crystal	functional	remark	binding energy per unit area [meV Å⁻²]	d$_{int}$ [Å]	interface dipole (ID) [eV]
TiNBr/HgI$_{2}$ heterobilayer	r2SCAN+rVV10	-	8.41	3.62	-0.0103
PbBi$_{2}$Te$_{4}$/SnS$_{2}$ heterobilayer	r2SCAN+rVV10	-	13.2	3.38	-0.168
SiH/BiTeCl heterobilayer	r2SCAN+rVV10	unreliable, as it has next to no gap	6.62	2.71	-0.0577
MoSSe/MoSe$_{2}$ heterobilayer	r2SCAN+rVV10	-	17.4	3.54	-0.00633
Bi2Te2S on GeH	r2SCAN+rVV10	-	8.82	2.84	-0.00130
PtS$_{2}$/MoSeS heterobilayer	r2SCAN+rVV10	-	16.1	3.35	-0.00516
PbFI on SnS2	r2SCAN+rVV10	-	10.7	3.58	-0.0183
Bi$_{2}$Se$_{3}$/GeH heterobilayer	r2SCAN+rVV10	unreliable, as it has next to no gap	8.64	2.66	0.00900
ZrSe$_{2}$/ZrS$_{2}$ heterobilayer	r2SCAN+rVV10	-	13.7	3.33	-0.0156
WTeS/PtTe$_{2}$ heterobilayer	r2SCAN+rVV10	-	16.3	3.52	0.137
MoO$_{3}$/HfSeS heterobilayer	r2SCAN+rVV10	unreliable, as it has next to no gap	10.1	2.96	0.914
phosphorene/WSi$_{2}$N$_{4}$ heterobilayer	r2SCAN+rVV10	-	19.3	3.45	0.161